Simulation summary

According to GGA-PBE, a Zn_Ga center in InGaAlP₃ (space group #156) (substitution level 1/4) has an a-axis length of 3.980 Å, a c-axis lattice parameter of 9.854 Å, a mean dopant–neighbour distance over the 4 closest atoms of 2.407 Å and an atomic volume change ΔΩ/Ω0 of -0.451 %.
At the GGA-PBE level, KNaLa2Sn4O12 (space group Pmm2) (remark: doubtful) shows a harmonic average of the effective mass of holes over crystal directions of 2.080 mₑ.
According to GGA-PBE, the (100) surface of In2Ga3As5 (space group Imm2) (6.3 Å film) has an ionisation energy of 4.97 eV.
Experimentally, HfN (Fm-3m) has a work function of 3.7 eV. According to GGA-PBE, a (101̄0) slab of hafnium mononitride (HfN) (space group #194) (film 13.6 angstroms in thickness) has a work function φ of 3.84 eV.
At the PBE+D3(BJ) level, Cs₄AgAu₃O₄ (space group #42) shows an energy relative to the composition-weighted average of CsAuO and CsAgO in their I4/mmm forms of -4.637 meV atom⁻¹.
At the GGA-PBEsol level, MgCdHg₃S₅ (space group #44) shows a calculated maximum gap around the Fermi energy of 0.342 eV and a calculated gap between the highest occupied and lowest unoccupied levels of 0.342 eV.
According to GGA-PBEsol, a freestanding sheet of Hf₄SeS₃Te₄ has an a-axis length of 7.496 Å and a geometric thickness (center to center of the outermost atoms) of 3.397 Å.
At the LDA level, a Te_Se (q = 0) center (site 1 of 4) in TaW₃Se₄Te₄ (space group #156) (simulation box of 36 atoms) shows a density of states within about 0.4 eV of the Fermi energy of 0.238 states/eV per atom.
At the GGA-PBE level, a freestanding sheet of VReSe₄ shows a formation enthalpy of -0.58 eV atom⁻¹.
According to LAK, RbCd₃HgAs₃ (space group #25) (remark: doubtful: the gap is so narrow that the bands may be inverted) has an effective mass of electrons of 0.20 mₑ.
At the GGA-PBE level, tantalum digermanide (TaGe₂) (space group #180) shows a bulk modulus B0 of 150 GPa.
When WTe2 (1T') is measured, the band gap is 0.06 eV (monolayer, film, epitaxial, approximate, spin-orbit gap, STS and ARPES). At the rev-vdW-DF2 level, 2H-tungsten telluride shows a calculated bandgap of 0.75 eV.
According to GGA-PBE, a neutral W-on-Ti antisite in TiWN (space group P31m) (27-atom cell, from the pure elements) has a defect formation energy of 2.30 eV.
Experiment gives bulk GaAs (cubic, F-43m) a band gap of 1.4 eV (298 K). At the GGA-PBE level, wurtzite gallium(III) arsenide(112̄0) surface (space group #186) (film 12.2 angstroms in thickness) shows a calculated minimum vertical band gap of 0.999 eV.
At the r²SCAN+D3(BJ)-ATM level, a freestanding sheet of Mo₃S₄Se₂ (space group #8) (1 layer thick) shows a calculated bandgap of 1.81 eV.
At the GGA-PBEsol level, Ge2NPO (space group Cc) (remark: without LO-TO splitting) shows a highest Γ-point phonon frequency of 752 cm⁻¹.
At the GGA-PBE level, a Zr_Ti center in β-titanium(III) chloride (space group #193) (25% Zr substitution) (remark: doubtful: the k-mesh, or the interpolation on it, may be too coarse) shows a spin polarization near the Fermi level of 43.37 %, a net spin magnetisation per cell of 0.648 μ_B and a maximum atom-resolved spin moment of 0.198 μ_B.
According to rev-vdW-DF2, a freestanding sheet of SnBiSbTe₄ (space group #12) (thickness of 2 layers) has an ionisation energy of 4.98 eV.
According to SevenNet-l3i5+D3(BJ) (machine-learned potential), ordered MgS₀.₈Te₀.₂ (space group #119) has a formation enthalpy of -1.34 eV atom⁻¹.
According to PET-OMAD-S (machine-learned potential), a neutral N interstitial in hexagonal WC (space group P-6m2) (under -1.5% of biaxial strain in the (0001) plane, 36-atom cell, from the pure elements) has a defect formation energy of 4.41 eV.
At the GGA-PBEsol level, a neutral Zr-on-Ta antisite (site 3 of 3) in Zr2Ta5C7 (space group C2/m) (28-atom cell) shows a density of states within about 0.4 eV of the Fermi energy of 0.287 states/eV per atom.
According to GGA-PBE, Cl substituting for S in RbLuOS (space group R3m) (1 in 7) has an a-axis length of 3.679 Å, a c-axis lattice parameter of 21.92 Å, a mean dopant–neighbour distance over the 3 closest atoms of 2.799 Å and an atomic volume change ΔΩ/Ω0 of 1.261 %.
At the AM05 level, a V_Ge (q = 0) center (site 12 of 15) in ordered Si₀.₀₆₂₅Ge₀.₉₃₇₅ (space group #156) (48-atom simulation cell, Ge-rich chemical potentials) (remark: doubtful: it includes the strain energy of another functional's geometry) shows a defect formation energy of 2.17 eV.
According to GGA-PBEsol, ordered ZnS₀.₈Se₀.₂(112̄0) surface (space group #160) (film 5.7 angstroms in thickness) has a surface formation energy of 0.50 J/m².